{"compound": "vacancy-ordered double perovskite Cs2WCl6", "space_group": "Fm-3m", "method": "DFT-PBE", "remark": "doubtful: the average over energy may be far from the value at the Fermi level itself, and can even change the other way", "density of electronic states g(E) within roughly 0.2 eV on either side of the Fermi level [states/eV per atom]": 1.470}